HSE predicts that interstitial oxygen near the 4H-SiC(11-20)/SiO2 interface (0.6 Å into the amorphous SiO2 from interface 1, bonded to 2 Si at charge +2, bonded to 2 Si at charge -2) (remark: one site in one model; a metastable level; the defect moves or rebonds away from this site; this method missed its lab check) has a vertical level above valence band of 4H-SiC (charge +2 to +1) of 2.13 eV, a relaxation energy after the vertical transition (charge +2 to +1) of 0.91 eV, a vertical level above valence band of 4H-SiC (charge +1 to +2) of 0.28 eV, a relaxation energy after the vertical transition (charge +1 to +2) of 0.95 eV and a mass-weighted displacement ΔQ between the charge states (+2/+1) of 1.4 amu^½ Å.